Crystal, System, Functional, Remark, Harmonic wavenumber [cm-1]
amorphous SiO2 slab bearing 4.1 OH per square nanometer of surface, "band of the O-H stretch of hydrogen-bonded OH bonded to Si (the 2nd highest in wavenumber of 3 such; one mode per cell) at the reacting site after the step O-H* + SiMe3(OEt) → O-SiMe2(OEt)* + CH4, 1.5 nm² cell", PBEsol, "such values missed their lab check in r2SCAN+rVV10; one small patch, and a learned potential made the glass; the product may have lower forms", 3047